* Be3HgS3Se in R3m: r2SCAN meta-GGA energy of formation -0.8 eV/atom
* Sc3As2S in Immm, -1% biaxial strain in the (100) plane: r2SCAN meta-GGA volume 19 Å³/atom
* orthorhombic VSi2 in No. 70, -0.5% biaxial strain in the (100) plane: SevenNet-l3i5 (machine-learned potential) lowest optical phonon at the zone centre (negative if imaginary) 158.3 cm⁻¹
* orthorhombic RuPt2NiAl4 in No. 65: DFT (PBEsol) energy of formation -0.8 eV/atom
* Au2Cu2SnSb in I4mm, +1% biaxial strain in the (001) plane: MACE-MPA-0 (machine-learned potential) (remark: without LO-TO splitting) top optical phonon 154 cm-1
* orthorhombic La2Rh2Sb in No. 71: DFT-LDA calculated band gap 0.0 eV
* orthorhombic CdPtSn2O6 in No. 65, -1.5% uniaxial strain along [001]: TM density of states within about 0.2 eV of the Fermi level 0.076 states/eV per atom, energy relative to the unstrained cell 2.159 meV/atom, uniaxial stress, positive in tension -3.248 GPa
* hexagonal Hf2Zr2Al3 in No. 191: HSE06 hybrid DFT (remark: without LO-TO splitting) top optical phonon 406 cm-1
* monoclinic In6GaAs3Sb4 in No. 8, at 2 GPa: DFT (PBEsol) volume 30 Å³/atom
* monoclinic In2PAs in No. 11: DFT (PBEsol) shear modulus (Hill average) 28.09 GPa, Young's modulus (Hill average) 72.03 GPa, Poisson's ratio (Hill average) 0.282, Vickers hardness (empirical estimate) 4.242 GPa, longitudinal speed of sound in a polycrystal 4.238 km/s
* Sr2OI2 in Ibam, +2% biaxial strain in the (100) plane: DFT (PBEsol) static permittivity 11
* γ-Ca2SiO4 in No. 62: RS-DDH calculated band gap 7.6 eV